Calculations on Co3Zn(11-20) [P-6m2] (film 7.5 angstroms in thickness) with HSE06 hybrid DFT yield a calculated bandgap energy of 0.00 eV.
With r2SCAN+SOC, we obtain for CaLa2Zn(110) [P4mm] (film 12.9 angstroms in thickness) a work function of 2.82 eV.
With r2SCAN+SOC, we obtain for CoPtAl2 [P4/mmm] (remark: doubtful: the cell and its end members may not have kept one structure) an excess enthalpy over a mechanical mixture of Pm-3m CoAl and Pm-3m PtAl of 6.157 meV atom⁻¹.
With MACE-MPA-0 (machine-learned potential), we obtain for an O dopant on a N site (O_N) (site 6 of 6) in Sc3GaAl2N6 [P3m1] (1 of 18 replaced) an energy of substitution of -2.38 eV.